Simulation summary

Q: What does r2SCAN with HSE06 band edges give for the interface between Ni$_{3}$Fe and amorphous Al$_{2}$O$_{3}$ (remark: a learned potential made the glass; doubtful)?
A: The p-type Schottky barrier height is 3.812 eV.

Task: estimate the dielectric-dependent PBE0 result for the amorphous Ba$_{2}$Ta$_{2}$O$_{7}$/GaN heterojunction (remark: a learned potential made the glass).
Answer: computed band-gap energy of the gate insulator 6.218 eV

Q: What does DFT-r2SCAN give for Ti3W on amorphous ZrO2 (remark: a learned potential made the glass; this method failed a lab check: effective work function on HfO₂)?
A: The effective work function is 3.778 eV.

Q: What does r2SCAN+rVV10 with HSE06 band edges give for Pnma ZrGe(001) on Pnma YF3(101) (remark: this method failed a lab check: a barrier's change between two metals on one substrate)?
A: The n-type Schottky barrier height is 2.80 eV and the p-type Schottky barrier height is 7.51 eV.

Q: What does r2SCAN+rVV10 with HSE06 band edges give for a Fm-3m Th(111)/Pn-3m Cu$_{2}$O(111) stack (remark: this method failed a lab check: a barrier's change between two metals on one substrate)?
A: The n-type Schottky barrier height is 0.61 eV and the p-type Schottky barrier height is 1.34 eV.

Q: What does r2SCAN with HSE06 band edges give for YAu on AlGaN2(000-1) (remark: this method failed its lab check)?
A: The n-type Schottky barrier height is 2.46 eV and the p-type Schottky barrier height is 1.73 eV.

Task: estimate the r2SCAN+rVV10 result for P-42$_{1}$m BaS$_{3}$(001) on F-43m BeS(100).
Answer: interface separation energy 1.25 J m⁻², minimum atom–atom distance between film and substrate 2.12 Å and interfacial dipole -1.12 eV

Q: What does a dielectric-dependent hybrid+SOC give for the junction between PbSn0.25Zr0.75O3 and PbZrO3, strained to PbSn0.25Zr0.75O3 (001) (remark: this method failed a lab check: barrier for electrons)?
A: The conduction band lineup (PbZrO3 measured from PbSn0.25Zr0.75O3) is 0.102 eV.

Q: What does r2SCAN+rVV10 give for Cmc21 Al4CO4(010) on Pnma LaCrO3(110)?
A: The interface separation energy is 2.74 J m⁻², the minimum atom–atom distance between film and substrate is 1.76 Å and the interfacial dipole is 1.74 eV.

Q: What does r2SCAN+rVV10 give for 2L-LuSe$_{3}$ (remark: this method failed a lab check: work of separation)?
A: The separation work is 0.385 J m⁻².

Q: What does r2SCAN with HSE06 band edges give for the AlN(0001)–CuAl interface (remark: this method failed its lab check)?
A: The n-type Schottky barrier height is 2.30 eV and the p-type Schottky barrier height is 3.31 eV.

Q: What does r2SCAN+rVV10 give for Au(111) on ruthenium diboride-type OsB$_{2}$(210)?
A: The interfacial distance is 1.61 Å.

Q: What does r2SCAN+rVV10 with HSE06 band edges give for R-3c LaCuO3(01-12) on I-4 ZnGa2Se4(100) (remark: this method failed a lab check: a barrier's change between two metals on one substrate)?
A: The n-type Schottky barrier height is 1.49 eV and the p-type Schottky barrier height is 0.94 eV.

Q: What does DFT-r2SCAN give for the amorphous Zr$_{0.8}$Ti$_{0.2}$O$_{1.22}$N$_{0.52}$/GaN heterojunction (remark: a learned potential made the glass)?
A: The dielectric layer mass density is 5.111 g/cc and the insulator's high-frequency relative permittivity ε$_{∞}$ is 5.788.

Task: estimate the r2SCAN+rVV10 result for I4/mmm ZrH2(112) on F-43m CdS(110) (remark: this method failed a lab check: work of separation).
Answer: interface separation energy 1.45 J m⁻²

Task: estimate the r2SCAN with hybrid band edges result for the amorphous Al$_{0.5}$Y$_{0.5}$O$_{1.29}$N$_{0.14}$/GaN heterojunction (remark: a learned potential made the glass; this method failed a lab check: barrier for electrons).
Answer: conduction band lineup (Al$_{0.5}$Y$_{0.5}$O$_{1.29}$N$_{0.14}$ measured from GaN) 1.733 eV